First-principles data

compound & system & functional & remark & Voronoi spin population of the atom [electrons] & local s-channel spin population (PAW-sphere projection) [electrons] & p-orbital spin population in the atom's PAW sphere [electrons] \\
\hline
silicon & C-vacancy complex, charge +1, spin 1/2, about C3v symmetry, nucleus: Si with 4 Si at 2.35 to 2.41 Å, 3.75 Å from the atom with the most spin, mean of 6 alike & HSE06 & sensitive to the k-mesh & 0.011 & 0.001 & 0.004 \\